Computed values

tetragonal SrTiO3 (I4/mcm), vacancy of Sr, charge -1, spin 1/2, about C1 symmetry, nucleus: Sr with 12 O at 2.62 to 2.87 Å, 2.72 Å from the atom with the most spin / PBEsol on HSE06 geometries (remark: this charge is never the stable one; some of the distortion may be the host's own) / electric quadrupole coupling constant of strontium-87: 5.59 MHz / net unpaired spin inside the atomic Voronoi polyhedron: -0.003 electrons